Simulation summary

A surface Si atom (bonded to Si and 2 Ge, and to Cl of the adsorbate; 0.7 Å below the adsorbate-free surface's top heavy atom) beside intact adsorbed ZrCl4 on buckled-dimer Si0.5Ge0.5(100)p(2×2) surface without adsorbates (surface coverage 0.82 nm⁻²) was studied in r2SCAN ΔSCF on r2SCAN+rVV10 geometries (remark: its lab check passed, but had no case like this; one random arrangement of the alloy), where its E_B(Si 2p3/2) (adsorbate-free surface E_vac = 0, calibrated to one experimental line) equals 104.88 eV, its XPS chemical shift of Si 2p3/2 from the substrate component equals 0.67 eV, its Si 2p3/2 XPS shift due to initial-state effects, measured from the substrate's own peak equals 0.59 eV and its final-state (screening) contribution to the Si 2p3/2 binding energy shift from the substrate line equals 0.08 eV.
Within PBEsol ΔSCF on r2SCAN+rVV10 geometries, a surface Si atom (bonded to 3 N, and to C of the adsorbate; 0.4 Å above the adsorbate-free surface's top heavy atom) beside intact adsorbed GaMe3 on clean β-Si3N4(10-10) surface (surface coverage 0.76 nm⁻²) (remark: its lab check passed, but had no case like this; partly dissociated, with a bond stretched by over 18%; at best metastable, as a reacted form is lower) is found to have an E_B(Si 2p3/2) (adsorbate-free surface E_vac = 0, calibrated to one experimental line) of 107.43 eV and a XPS chemical shift of Si 2p3/2 from the substrate component of 0.16 eV.
A Si atom (bonded to 3 C and Cl) of intact adsorbed SiMe3Cl on bare zinc-blende ZnS(110) (surface coverage 0.82 nm⁻²) was studied in HSE06 ΔSCF on r2SCAN+rVV10 geometries (remark: its lab check passed, but had no case like this), where its E_B(Si 2p3/2) (adsorbate-free surface E_vac = 0, calibrated to one experimental line) equals 106.95 eV.
Within r2SCAN ΔSCF on r2SCAN+rVV10 geometries, a Si atom (bonded to 2 N and 2 C) of intact adsorbed SiMe2(NMe2)2 on amorphous Al2O3 with 7.2 F atoms/nm² (surface coverage 0.90 nm⁻²) (remark: its lab check passed, but had no case like this; one small patch, and a learned potential made the glass; the surface is metastable, as it has a lower form) is found to have an E_B(Si 2p3/2) (adsorbate-free surface E_vac = 0, calibrated to one experimental line) of 108.47 eV.
A Si atom (bonded to 2 F, and to O of the surface) of intact adsorbed SiF2 on silicon (100) surface (2×1) whose dimers each carry one hydrogen atom and one OH group, with all the groups on the same side of the row (surface coverage 0.85 nm⁻²) was studied in HSE06 ΔSCF on r2SCAN+rVV10 geometries (remark: its lab check passed, but had no case like this; the surface is metastable, as it has a lower form; at best metastable, as a reacted form is lower), where its E_B(Si 2p3/2) (adsorbate-free surface E_vac = 0, calibrated to one experimental line) equals 106.72 eV and its XPS chemical shift of Si 2p3/2 from the substrate component equals 3.03 eV.
Within r2SCAN ΔSCF on r2SCAN+rVV10 geometries, a Si atom (bonded to 2 H and 2 Cl, and to 2 N of the surface) of intact adsorbed SiH2Cl2 on AlN(10-10) fully covered with Al-NH2 and N-H groups (one NH2 per top Al, one H per top N) (surface coverage 1.08 nm⁻²) (remark: its lab check passed, but had no case like this; partly dissociated, with a bond stretched by over 18%) is found to have an E_B(Si 2p3/2) (adsorbate-free surface E_vac = 0, calibrated to one experimental line) of 105.19 eV.
Within r2SCAN ΔSCF on r2SCAN+rVV10 geometries, a Si atom (in C6H15O3Si; bonded to 3 O, and to O of the surface) of reacted Si(OEt)4 (split into C6H15O3Si (on Hf and O) and C2H5O (on Hf)) on monoclinic HfO2 with a fluorinated (001) face carrying bridging fluorine at an areal density of 7.6 nm⁻² (surface coverage 0.95 nm⁻²) (remark: its lab check passed, but had no case like this; one of several forms of this termination; the surface is metastable, as it has a lower form; other products may be lower) is found to have an E_B(Si 2p3/2) (adsorbate-free surface E_vac = 0, calibrated to one experimental line) of 108.40 eV.
Within r2SCAN ΔSCF on r2SCAN+rVV10 geometries, a surface Si atom (bonded to 3 Co and 3 Si, and to Cl of the adsorbate; level with the adsorbate-free surface's top heavy atom) beside intact adsorbed WCl5 on adsorbate-free (111) surface of CoSi2 with Si/Co/Si as its top three atomic layers (surface coverage 0.91 nm⁻²) (remark: its lab check passed, but had no case like this; may be in another magnetic state; at best metastable, as a reacted form is lower) is found to have a Si 2p3/2 binding energy (referenced to the Fermi level, calibrated to one measured line) of 99.40 eV, a XPS chemical shift of Si 2p3/2 from the substrate component of 0.01 eV, a Si 2p3/2 XPS shift due to initial-state effects, measured from the substrate's own peak of 0.37 eV and a final-state (screening) contribution to the Si 2p3/2 binding energy shift from the substrate line of -0.36 eV.
Within HSE06 ΔSCF on r2SCAN+rVV10 geometries, a Si atom (bonded to 2 H and 2 I, and to O of the surface) of intact adsorbed SiH2I2 on hydroxylated wurtzite ZnO(0001), with 5.6 bridging OH per nm² (coverage 0.92 per nm²) (remark: its lab check passed, but had no case like this; the slab has an unscreened polarization field; the slab's own field lowers the top's lines by roughly 0.2 eV against the substrate's; at best metastable, as a reacted form is lower; a bond of the surface opens) is found to have an E_B(Si 2p3/2) (adsorbate-free surface E_vac = 0, calibrated to one experimental line) of 104.82 eV.
Within HSE06 ΔSCF on r2SCAN+rVV10 geometries, a Si atom (in C2H7O3Si; bonded to 3 O, and to O of the surface) of the adsorbed product of the step O-Si(OMe)3* + H2O → O-Si(OH)(OMe)2* + MeOH (earlier: Si(OMe)4 binds at O-H and loses OMe as MeOH) on amorphous SiO2 with a surface OH density of 4.1 nm⁻² (surface coverage 0.69 nm⁻²) (remark: its lab check passed, but had no case like this; one small patch, and a learned potential made the glass; the surface is metastable, as it has a lower form; the product may have lower forms) is found to have an E_B(Si 2p3/2) (adsorbate-free surface E_vac = 0, calibrated to one experimental line) of 108.24 eV and a XPS chemical shift of Si 2p3/2 from the substrate component of -0.68 eV.
Within r2SCAN ΔSCF on r2SCAN+rVV10 geometries, a Si atom (in SiH3; bonded to 3 H, and to O of the surface) of the adsorbed product of the step O-H* + SiH3(NiPr2) → O-SiH3* + HNiPr2 on hydroxylated anatase TiO2(001) surface (4.7 terminal OH/nm²) (surface coverage 0.78 nm⁻²) (remark: its lab check passed, but had no case like this; the real surface's full reconstruction is left out; the product may have lower forms) is found to have an E_B(Si 2p3/2) (adsorbate-free surface E_vac = 0, calibrated to one experimental line) of 106.67 eV.